DFT results

CoRuMo6 [Pm-3] / HSE06 / calculated VBM–CBM gap: 0.00 eV
CoPS4 [C2/m] / HSE06 / calculated VBM–CBM gap: 1.36 eV
As4Se4I3Br [Cm] / HSE06+D3(BJ) / calculated VBM–CBM gap: 1.58 eV
GaCoLa2Sb [P4/mmm] / optB86b-vdW / calculated VBM–CBM gap: 0.00 eV
CaSrBa2Sb2 [P-4m2] / HISS / calculated VBM–CBM gap: 0.00 eV
CMn2 [P-3m1], on the lattice of CV2 / r²SCAN+SOC / calculated VBM–CBM gap: 0.00 eV
In2CdGeSbAs3 [Cm], uniaxial strain ∥ [010]: -1.5% / HSE06 / calculated VBM–CBM gap: 0.30 eV
ordered AlP0.5Sb0.5 [Pmc21], uniaxial strain ∥ [001]: +2.4% / HISS / calculated VBM–CBM gap: 1.76 eV
Cd2CaSb2 [P-3m1] / M06-HF / calculated VBM–CBM gap: 5.34 eV
Zr3Ni [P4/mmm] / HSE06 / calculated VBM–CBM gap: 0.00 eV
Zr3S5Te [P3m1], -1.5% uniaxial strain along [11-20] / r²SCAN+SOC / calculated VBM–CBM gap: 0.00 eV
LaHBrI [P63mc] / HSE06+D3 / calculated VBM–CBM gap: 4.41 eV